Calculated properties

Within r2SCAN+rVV10, the band of the bend of OH bonded to Si (mixed with the Si-O stretch of OH bonded to Si; motion of the slab's own bonds; the 3rd highest in wavenumber of 3 such; one mode per cell) at the reacting site after the step O-H* + Mo(NtBu)2(NMe2)2 → O-Mo(NtBu)2(NMe2)* + HNMe2 on (101) surface of α-cristobalite SiO₂ with 4.9 Q³ silanols/nm² (1.6 nm² supercell) (remark: the product may have lower forms) is found to have a contrib. of named motion to band of 57 %.

The band of the Si-N stretch of N bonded to two C and Si (one mode per cell) at the reacting site before the step O-H* + O-SiMe2(NMe2)* → (O)2SiMe2* + HNMe2 (earlier: SiMe2(NMe2)2 binds at O-H and loses NMe2 as HNMe2) on hydroxylated α-Al₂O₃(0001) surface with 15.3 bridging OH groups per nm² (1.4 nm² supercell) was studied in r2SCAN+rVV10 (remark: less sure, as it couples to atoms that were held), where its contrib. of named motion to band equals 28 %.

Within r2SCAN+rVV10, the band of the rock of CH3 bonded to N (mixed with the antisymmetric N-C stretch of CH3 bonded to N; the 3rd highest in wavenumber of 3 such; 5 modes per cell) at the reacting site after the step SiMe2(NMe2)2 → SiMe2(NMe2)* + NMe2* on bare (-111) surface of monoclinic HfO₂ (1.3 nm² supercell) (remark: the product may have lower forms) is found to have a contrib. of named motion to band of 76 %.

The band of the bend of NH bonded to two Si (mixed with the wag of CH2 bonded to C and Si; one mode per cell) at the reacting site after the step N-H* + Si(nPr)(OMe)3 → N-Si(nPr)(OMe)2* + MeOH on (0001) face of beta-Si₃N₄ carrying 6.0 NH₂ sites and 6.0 NH sites per nm² (1.5 nm² supercell) was studied in r2SCAN+rVV10 (remark: the product may have lower forms), where its contrib. of named motion to band equals 46 %.

Within r2SCAN+rVV10, the band of the umbrella of CH3 bonded to N (mixed with the antisymmetric deformation of CH3 bonded to N; 2 modes per cell) at the reacting site before the step NMe2* → MeN=CH2* + H* (earlier: NMe2 is adsorbed alone) on bare Ru(0001) surface (1.0 nm² supercell) is found to have a contrib. of named motion to band of 78 %.

The band of the skeletal bend at N bonded to two C and two Zr (mixed with the antisymmetric Zr-N stretch of N bonded to two C and two Zr; skeletal bend at Zr bonded to N and six O; the lower in wavenumber of 2 such; one mode per cell) at the reacting site after the step SiMe3(NMe2) → SiMe3* + NMe2* on bare (-111) surface of monoclinic ZrO₂ (1.3 nm² supercell) was studied in r2SCAN+rVV10 (remark: the product may have lower forms; less sure, as it couples to atoms that were held), where its contrib. of named motion to band equals 35 %.

Within r2SCAN+rVV10, the band of the skeletal bend at Ga bonded to five O (mixed with the bend of OH bonded to Ga and In; Ga-O stretch of O bonded to two Ga and Zn; one mode per cell) at the reacting site after the step O-GaMe2* + H2O → O-GaMe(OH)* + CH4 (earlier: GaMe3 binds at O-H and loses Me as CH4) on amorphous InGaZnO₄ with 6.9 OH/nm² (1.2 nm² supercell) (remark: one small patch, and a learned potential made the glass; the product may have lower forms) is found to have a contrib. of named motion to band of 26 %.

Within r2SCAN+rVV10, the band of the rock of BH2 bonded to B (mixed with the wag of H bonded to two B; one mode per cell) at the reacting site after the step Si-H* + B2H6 → Si-B2H5* + H2 on Si(100)-(2×1):H with one H bonded to each Si of every dimer (1.2 nm² supercell) (remark: the product may have lower forms) is found to have a contrib. of named motion to band of 67 %.